First-principles data

Calculations on MnRhAu2 (space group #119) with DFT-r2SCAN yield a number of 3d electrons per manganese atom in filled states of 5.5, an E_F-referenced center of mass of the occupied Mn 3d partial DOS of -3.01 eV, a number of 4d electrons per rhodium atom in filled states of 8.6, an E_F-referenced center of mass of the occupied Rh 4d partial DOS of -1.66 eV, a number of 5d electrons per gold atom in filled states of 9.7 and an E_F-referenced center of mass of the occupied Au 5d partial DOS of -4.63 eV.
Calculations on Zr3NiP2 (space group #62) with DFT-r2SCAN yield a number of 4d electrons per zirconium atom in filled states of 3.2, an E_F-referenced center of mass of the occupied Zr 4d partial DOS of -2.38 eV, a number of 3d electrons per nickel atom in filled states of 8.8, an E_F-referenced center of mass of the occupied Ni 3d partial DOS of -2.68 eV, a number of 3p electrons per phosphorus atom in filled states of 3.8 and an E_F-referenced center of mass of the occupied P 3p partial DOS of -4.43 eV.
Calculations on Ga3O3N (space group #1) with DFT-r2SCAN yield a number of 2p electrons per nitrogen atom in filled states of 4.4 and a N 2p-band center vs. VBM (occupied states) of -1.96 eV.
With DFT-r2SCAN, we obtain for Ba2MgAl (space group #63) a number of 5p electrons per barium atom in filled states of 6.0, an E_F-referenced center of mass of the occupied Ba 5p partial DOS of -14.33 eV, a number of 3p electrons per aluminum atom in filled states of 3.5 and an E_F-referenced center of mass of the occupied Al 3p partial DOS of -1.13 eV.
Calculations on ScHfPd2 (space group P4/mmm) with DFT-r2SCAN yield a number of 3d electrons per scandium atom in filled states of 1.7, an E_F-referenced center of mass of the occupied Sc 3d partial DOS of -2.54 eV, a number of 5d electrons per hafnium atom in filled states of 2.9, an E_F-referenced center of mass of the occupied Hf 5d partial DOS of -2.71 eV, a number of 4d electrons per palladium atom in filled states of 9.2 and an E_F-referenced center of mass of the occupied Pd 4d partial DOS of -3.91 eV.
Calculations on NaSF5 (space group #62) with DFT-r2SCAN yield a number of 3p electrons per sulfur atom in filled states of 1.8, a S 3p-band center vs. VBM (occupied states) of -6.29 eV, a number of 2p electrons per fluorine atom in filled states of 5.4 and a F 2p-band center vs. VBM (occupied states) of -3.65 eV.
Calculations on Fr3Bi2Cl9 (space group P-3m1) with r2SCAN+rVV10 yield a number of 6s electrons per bismuth atom in filled states of 2.0, a Bi 6s-band center vs. VBM (occupied states) of -9.10 eV, a number of 6p electrons per bismuth atom in filled states of 1.9, a number of 3p electrons per chlorine atom in filled states of 5.5 and a Cl 3p-band center vs. VBM (occupied states) of -1.89 eV.
With DFT-r2SCAN, we obtain for ScRuRhIn (space group #47) a number of 5s electrons per indium atom in filled states of 1.0, an E_F-referenced center of mass of the occupied In 5s partial DOS of -6.43 eV, a number of 5p electrons per indium atom in filled states of 2.2 and an E_F-referenced center of mass of the occupied In 5p partial DOS of -3.00 eV.
Calculations on LiTl2Np3O12 (space group #166) with DFT-r2SCAN yield a number of 6s electrons per thallium atom in filled states of 1.9, a Tl 6s-band center vs. VBM (occupied states) of -3.68 eV, a number of 6p electrons per thallium atom in filled states of 0.3, a Tl 6p-band center vs. VBM (occupied states) of -2.97 eV, a number of 6d electrons per neptunium atom in filled states of 1.7 and a Np 6d-band center vs. VBM (occupied states) of -3.73 eV.
With DFT-r2SCAN, we obtain for KLiNd2Mo4O16 (space group #15) a number of 3p electrons per potassium atom in filled states of 6.0, a K 3p-band center vs. VBM (occupied states) of -10.41 eV, a number of 5d electrons per neodymium atom in filled states of 1.1, a Nd 5d-band center vs. VBM (occupied states) of -3.02 eV, a number of 4d electrons per molybdenum atom in filled states of 3.4 and a Mo 4d-band center vs. VBM (occupied states) of -3.82 eV.
With r2SCAN+rVV10, we obtain for C11H15ClN2O2 (space group #11) a number of 2p electrons per nitrogen atom in filled states of 2.8, a N 2p-band center vs. VBM (occupied states) of -6.66 eV, a number of 3p electrons per chlorine atom in filled states of 5.1 and a Cl 3p-band center vs. VBM (occupied states) of -3.61 eV.
Calculations on CaZr2Zn9 (space group #166) with DFT-r2SCAN yield a number of 4d electrons per zirconium atom in filled states of 3.6, an E_F-referenced center of mass of the occupied Zr 4d partial DOS of -1.58 eV, a number of 3d electrons per zinc atom in filled states of 10 and an E_F-referenced center of mass of the occupied Zn 3d partial DOS of -7.48 eV.
With DFT-r2SCAN, we obtain for Sr4Mg3Ag2 (space group #12) a number of 4d electrons per silver atom in filled states of 9.9 and an E_F-referenced center of mass of the occupied Ag 4d partial DOS of -5.10 eV.
Calculations on Rb6AuBr3Cl2 (space group #12) with r2SCAN+rVV10 yield a number of 3p electrons per chlorine atom in filled states of 5.8 and a Cl 3p-band center vs. VBM (occupied states) of -1.78 eV.
Calculations on CrSnO(BO3) (space group #62) with r2SCAN+U yield a number of 2p electrons per boron atom in filled states of 1.1, a B 2p-band center vs. VBM (occupied states) of -6.16 eV, a number of 2p electrons per oxygen atom in filled states of 5.0 and an O 2p-band center vs. VBM (occupied states) of -4.58 eV.
With DFT-r2SCAN, we obtain for AgPdF4 (space group #14) a number of 4d electrons per silver atom in filled states of 9.8, an Ag 4d-band center vs. VBM (occupied states) of -1.38 eV, a number of 4d electrons per palladium atom in filled states of 8.0, a Pd 4d-band center vs. VBM (occupied states) of -3.24 eV, a number of 2p electrons per fluorine atom in filled states of 5.6 and a F 2p-band center vs. VBM (occupied states) of -4.63 eV.
With DFT-r2SCAN, we obtain for AgZnMn4Se8 (space group #216) a number of 4d electrons per silver atom in filled states of 9.7, an E_F-referenced center of mass of the occupied Ag 4d partial DOS of -4.28 eV, a number of 3d electrons per zinc atom in filled states of 10, an E_F-referenced center of mass of the occupied Zn 3d partial DOS of -7.20 eV, a number of 3d electrons per manganese atom in filled states of 5.3 and an E_F-referenced center of mass of the occupied Mn 3d partial DOS of -3.59 eV.
With DFT-r2SCAN, we obtain for LaPd2Al5 (space group Immm) a number of 5d electrons per lanthanum atom in filled states of 2.1, an E_F-referenced center of mass of the occupied La 5d partial DOS of -2.34 eV, a number of 4f electrons per lanthanum atom in filled states of 0.2, an E_F-referenced center of mass of the occupied La 4f partial DOS of -1.62 eV, a number of 4d electrons per palladium atom in filled states of 9.3 and an E_F-referenced center of mass of the occupied Pd 4d partial DOS of -4.37 eV.
Calculations on Mg2NiCu5 (space group P4/mmm) with DFT-r2SCAN yield a number of 3d electrons per nickel atom in filled states of 9.1, an E_F-referenced center of mass of the occupied Ni 3d partial DOS of -1.39 eV, a number of 3d electrons per copper atom in filled states of 9.8 and an E_F-referenced center of mass of the occupied Cu 3d partial DOS of -3.13 eV.
With DFT-r2SCAN, we obtain for La2IrIn8 (space group #123) a number of 5s electrons per indium atom in filled states of 1.1, an E_F-referenced center of mass of the occupied In 5s partial DOS of -5.43 eV, a number of 5p electrons per indium atom in filled states of 1.8 and an E_F-referenced center of mass of the occupied In 5p partial DOS of -2.87 eV.
With r2SCAN+rVV10, we obtain for La4IrNSe2 (space group P2/m) a number of 2p electrons per nitrogen atom in filled states of 4.0, an E_F-referenced center of mass of the occupied N 2p partial DOS of -2.69 eV, a number of 4p electrons per selenium atom in filled states of 4.5 and an E_F-referenced center of mass of the occupied Se 4p partial DOS of -3.74 eV.
Calculations on Rb2PuO2Br4 (space group #12) with r2SCAN+U yield a number of 4p electrons per rubidium atom in filled states of 6.0, a Rb 4p-band center vs. VBM (occupied states) of -9.11 eV, a number of 6d electrons per plutonium atom in filled states of 1.7, a Pu 6d-band center vs. VBM (occupied states) of -3.09 eV, a number of 5f electrons per plutonium atom in filled states of 4.9 and a Pu 5f-band center vs. VBM (occupied states) of -2.30 eV.
With DFT-r2SCAN, we obtain for Sc5Sn2Sb (space group #140) a number of 5s electrons per antimony atom in filled states of 1.6, an E_F-referenced center of mass of the occupied Sb 5s partial DOS of -10.04 eV, a number of 5p electrons per antimony atom in filled states of 4.0 and an E_F-referenced center of mass of the occupied Sb 5p partial DOS of -3.31 eV.
With r2SCAN+rVV10, we obtain for Ag4HgCl7 (space group P-1) a number of 4d electrons per silver atom in filled states of 9.8, an E_F-referenced center of mass of the occupied Ag 4d partial DOS of -2.42 eV, a number of 5d electrons per mercury atom in filled states of 9.9, an E_F-referenced center of mass of the occupied Hg 5d partial DOS of -6.16 eV, a number of 3p electrons per chlorine atom in filled states of 5.5 and an E_F-referenced center of mass of the occupied Cl 3p partial DOS of -2.95 eV.